Computed values

We ran r2SCAN+rVV10 on Tl2SiS3 (P-1) and found that its density is 5.32 g/cm³, its energy above competing phases is 27 meV/atom and its cohesive energy is 3.79 eV/atom. When Tl2SiS3 (P-1) is measured, the density is 5.57 g/cm³ (triclinic, calculated from lattice parameters, X-ray). We ran r²SCAN on Be(BF4)F (P212121) and found that its density is 2.38 g/cm³, its energy above competing phases is 8 meV/atom and its cohesive energy is 5.26 eV/atom. When Cs2NaGaF6 (Fm-3m) is calculated with PBE, the density is 4.52 g/cm³, the energy above competing phases is 9 meV/atom and the cohesive energy is 4.00 eV/atom. We ran r2SCAN+rVV10 on RbTl3PbTe3 (C2/m) and found that its density is 7.91 g/cm³, its energy above competing phases is -3 meV/atom and its cohesive energy is 2.87 eV/atom.